DFT results

Q: What does LAK ΔSCF on r2SCAN geometries give for a metal with a share of the trapped electrons at interstitial H (charge -1; with two electrons trapped on metals) in amorphous Ga-Zn mixed oxide with a molar Ga-to-Zn ratio of 2:1 (remark: not checked against measurements; a learned potential made the glass; some sites may ionize in a larger cell; some sites aren't minima in HSE06; most sites include a lasting rearrangement of the glass)?
A: The 1σ width of the Zn 2p core-level shift (CLS) distribution for the 21 sites where that species is Zn is 0.32 eV.